crystal; case; functional; remark; vacancy binding energy, Eb, with a neighbouring Ru vacancy (positive if attractive) [eV]; energy barrier for hopping into an adjacent Ru vacancy [eV]
Re at an Ru site in a-Ru50Ti50; average over sites; r2SCAN; "not checked against measurements; a learned potential made the glass; sites were chosen for an easy hop of the host's atom"; -0.03; 0.72